Computed values

GeCl4/hydroxylated m-ZrO2(-111), bridging OH density 4.5 nm⁻², coverage 0.75 per nm², intact by r²SCAN+rVV10 (remark: not checked against measurements; a bond of the surface opens) → ΔE_ads (negative means binding) -2.03 eV
β-Si3N4(0001) surface bearing 6.0 OH and 6.0 NH per nm², with adsorbed CHF3, coverage 0.67 per nm², intact by r²SCAN+rVV10 (remark: not checked against measurements; the surface is metastable, as it has a lower form) → ΔE_ads (negative means binding) -0.36 eV
HI adsorbed on bare CoSi2(111), ending in a Si-Co-Si trilayer, coverage 0.91 per nm², intact by r²SCAN+rVV10 (remark: not checked against measurements; at best metastable, as a reacted form is lower in r2SCAN+rVV10) → ΔE_ads (negative means binding) -0.45 eV
HI/Si(100)-p(2×2), clean surface with buckled dimers, coverage 0.85 per nm², intact by ωB97M-V//r²SCAN+rVV10 (remark: the same calculation in r2SCAN+rVV10 missed its lab check; at best metastable, as a reacted form is lower in r2SCAN+rVV10) → ΔE_ads (negative means binding) -0.24 eV
CH3C(CH3)O on Si-terminated C54-TiSi2(111) by RPBE//rev-vdW-DF2 (remark: the same calculation in rev-vdW-DF2 missed its lab check) → binding energy to the surface (negative if bound) -0.10 eV, energy of formation from CH4(g), H2O(g) and H2(g) 3.07 eV
CH3CCH adsorbed on the Rh(211) surface by optB88-vdW//rev-vdW-DF2 (remark: the same calculation in rev-vdW-DF2 missed its lab check) → binding energy to the surface (negative if bound) -2.95 eV, formation energy relative to CH4(g) and H2(g) 1.82 eV
MgCp2 adsorbed on bare MgO(100), coverage 0.71 per nm², intact by rev-vdW-DF2//r²SCAN+rVV10 (remark: not checked against measurements) → ΔE_ads (negative means binding) -0.46 eV
NH2-adsorbed hydroxylated wurtzite ZnO(0001) slab with 5.6 bridging OH/nm², coverage 0.92 per nm², intact by r²SCAN+rVV10 (remark: not checked against measurements; the gap nearly closes, so it's sensitive to the cell and method; the slab has an unscreened polarization field) → ΔE_ads (negative means binding) -0.93 eV
NO bound to hydroxylated α-Al2O3(0001), areal density of bridging OH 15.3/nm², coverage 0.73 per nm², intact by HSE06-D3//r²SCAN+rVV10 (remark: not checked against measurements) → ΔE_ads (negative means binding) -0.21 eV
tBuOH adsorbed on amorphous HfO2 with 6.7 OH per nm², coverage 0.84 per nm², intact by r²SCAN+rVV10 (remark: not checked against measurements; one small patch, and a learned potential made the glass) → ΔE_ads (negative means binding) -1.22 eV
iPrOH adsorbed on amorphous SiO2 with 4.1 F per nm², coverage 0.69 per nm², intact by ωB97M-V//r²SCAN+rVV10 (remark: not checked against measurements; one small patch, and a learned potential made the glass; the surface is metastable, as it has a lower form) → ΔE_ads (negative means binding) -0.60 eV
HF adsorbed on bare Cu(100), coverage 0.99 per nm², intact by r²SCAN+rVV10 (remark: this method missed its lab check) → ΔE_ads (negative means binding) -0.25 eV
CO2 adsorbed on TiN(111), with a full layer of O in the places of the next N, coverage 1.08 per nm², intact by r²SCAN+rVV10 (remark: not checked against measurements; an idealized termination) → ΔE_ads (negative means binding) -0.21 eV
MoI3 adsorbed on Mo(321) by rev-vdW-DF2 (remark: this method missed its lab check; a bond is so stretched that an adsorbate may be little more than its pieces; some starts fell apart, so it may be short-lived) → binding energy to the surface (negative if bound) -8.31 eV, ΔE_f (vs. Mo(s), HI(g), H2(g)) -7.42 eV
MoF6 adsorbed on a free monolayer of MoS2, with one top S in 16 missing, coverage 0.72 per nm², intact by RPBE-D3//r²SCAN+rVV10 (remark: not checked against measurements; the gap nearly closes, so it's sensitive to the cell and method) → ΔE_ads (negative means binding) -0.44 eV
SO2 adsorbed on bare anatase TiO2(101), coverage 0.86 per nm², intact by r²SCAN+rVV10 (remark: not checked against measurements) → ΔE_ads (negative means binding) -1.02 eV